compound	system	functional	remark	nuclear quadrupole coupling constant C_Q of ⁷¹Ga [MHz]
reduced-density amorphous InGaZnO4 (ρ = 5.24 g cm⁻³)	Ga atom (bonded to 4 O at 1.80 to 1.90 Å), pristine, quenched model 3	r²SCAN with semicore states	such values missed their lab check; a learned potential made the glass	21.0